orthorhombic ordered Mo3Ge0.75Si0.25 (space group Pmmm, no. 47); r2SCAN meta-GGA; real relative permittivity (n² − k²) at 633 nm 7.9; imaginary permittivity ε″ at 633 nm 32
CaMg2BiN (space group P4/mmm); r2SCAN meta-GGA; real relative permittivity (n² − k²) at 633 nm 13; imaginary permittivity ε″ at 633 nm 5.8
tetragonal LaMn2Si2B (space group P4/mmm, no. 123); r2SCAN meta-GGA; real relative permittivity (n² − k²) at 633 nm 0.12; imaginary permittivity ε″ at 633 nm 18
tetragonal Sc4Ru3Ag (space group P4/mmm, no. 123); r2SCAN meta-GGA; real relative permittivity (n² − k²) at 633 nm -3.5; imaginary permittivity ε″ at 633 nm 16
KCu4As2 (space group R-3m); r2SCAN meta-GGA; real relative permittivity (n² − k²) at 633 nm 7.6; imaginary permittivity ε″ at 633 nm 8.5
monoclinic Ta2NiTe6 (space group C2/m, no. 12); r²SCAN+rVV10; real relative permittivity (n² − k²) at 633 nm 8.9; imaginary permittivity ε″ at 633 nm 13
monoclinic Sc2AuGe (space group P21/m, no. 11); r2SCAN meta-GGA; real relative permittivity (n² − k²) at 633 nm 2.0; imaginary permittivity ε″ at 633 nm 19
tetragonal Ca2Ag2Sn (space group P4/mbm, no. 127); r2SCAN meta-GGA; real relative permittivity (n² − k²) at 633 nm -6.3; imaginary permittivity ε″ at 633 nm 15
Sc4RhZn3 (space group P4/mmm); r2SCAN meta-GGA; real relative permittivity (n² − k²) at 633 nm -1.5; imaginary permittivity ε″ at 633 nm 14
orthorhombic YZr2Cu4Si4 (space group Immm, no. 71); r2SCAN meta-GGA; real relative permittivity (n² − k²) at 633 nm 6.8; imaginary permittivity ε″ at 633 nm 23
tetragonal Y5PtAg4 (space group P4/mmm, no. 123); r2SCAN meta-GGA; real relative permittivity (n² − k²) at 633 nm -3.9; imaginary permittivity ε″ at 633 nm 5.9
tetragonal NiRhGa2 (space group P4/mmm, no. 123); r2SCAN meta-GGA; real relative permittivity (n² − k²) at 633 nm 1.6; imaginary permittivity ε″ at 633 nm 13
CrIrPt2 (space group P4/mmm); r2SCAN meta-GGA; real relative permittivity (n² − k²) at 633 nm -5.8; imaginary permittivity ε″ at 633 nm 28
tetragonal Sr2La4Sn3O2 (space group I4/mmm, no. 139); r2SCAN meta-GGA; real relative permittivity (n² − k²) at 633 nm 6.6; imaginary permittivity ε″ at 633 nm 10
monoclinic Y4PtAsTe2 (space group P2/m, no. 10); r²SCAN+rVV10; real relative permittivity (n² − k²) at 633 nm 7.3; imaginary permittivity ε″ at 633 nm 3.2
orthorhombic Ti2Mo (space group Pnma, no. 62); r2SCAN meta-GGA; real relative permittivity (n² − k²) at 633 nm 0.64; imaginary permittivity ε″ at 633 nm 30
tetragonal Ba2AgIn3Ge4 (space group P-4m2, no. 115); r2SCAN meta-GGA; real relative permittivity (n² − k²) at 633 nm 4.4; imaginary permittivity ε″ at 633 nm 23
tetragonal Sc2Zr2BiAs (space group I4mm, no. 107); r2SCAN meta-GGA; real relative permittivity (n² − k²) at 633 nm 1.5; imaginary permittivity ε″ at 633 nm 16
HfZrTi (space group P63/mmc); r2SCAN meta-GGA; real relative permittivity (n² − k²) at 633 nm 2.8; imaginary permittivity ε″ at 633 nm 25
rhombohedral Ca2LaMg9 (space group R-3m, no. 166); r2SCAN meta-GGA; real relative permittivity (n² − k²) at 633 nm -12; imaginary permittivity ε″ at 633 nm 11
monoclinic MgGa2Al6 (space group C2/m, no. 12); r2SCAN meta-GGA; real relative permittivity (n² − k²) at 633 nm -55; imaginary permittivity ε″ at 633 nm 31
orthorhombic SrCu2AlSi (space group Imm2, no. 44); r2SCAN meta-GGA; real relative permittivity (n² − k²) at 633 nm 2.8; imaginary permittivity ε″ at 633 nm 13
AuSb (space group Cmcm); r²SCAN+rVV10; real relative permittivity (n² − k²) at 633 nm -13; imaginary permittivity ε″ at 633 nm 17
trigonal U2PH2S (space group P-3m1, no. 164); r2SCAN meta-GGA; real relative permittivity (n² − k²) at 633 nm 7.6; imaginary permittivity ε″ at 633 nm 3.4
orthorhombic Ir2PdZn8 (space group Cmmm, no. 65); r2SCAN meta-GGA; real relative permittivity (n² − k²) at 633 nm -7.9; imaginary permittivity ε″ at 633 nm 16
SrZn3Sn2 (space group C2/m); r2SCAN meta-GGA; real relative permittivity (n² − k²) at 633 nm 4.2; imaginary permittivity ε″ at 633 nm 32
HfZnGa (space group C2/m); r2SCAN meta-GGA; real relative permittivity (n² − k²) at 633 nm 7.0; imaginary permittivity ε″ at 633 nm 18
tetragonal BaPd6As2 (space group P4/mmm, no. 123); r2SCAN meta-GGA; real relative permittivity (n² − k²) at 633 nm -5.6; imaginary permittivity ε″ at 633 nm 20
orthorhombic LaIrCu4 (space group Cmmm, no. 65); r2SCAN meta-GGA; real relative permittivity (n² − k²) at 633 nm -6.3; imaginary permittivity ε″ at 633 nm 32
orthorhombic YBi2TaO8 (space group Cmmm, no. 65); r2SCAN meta-GGA; real relative permittivity (n² − k²) at 633 nm 5.1; imaginary permittivity ε″ at 633 nm 0.16
orthorhombic YPd6Cu5 (space group Cmmm, no. 65); r2SCAN meta-GGA; real relative permittivity (n² − k²) at 633 nm -0.35; imaginary permittivity ε″ at 633 nm 20
tetragonal La2Ni3PtSb4 (space group P-4m2, no. 115); r2SCAN meta-GGA; real relative permittivity (n² − k²) at 633 nm 0.14; imaginary permittivity ε″ at 633 nm 16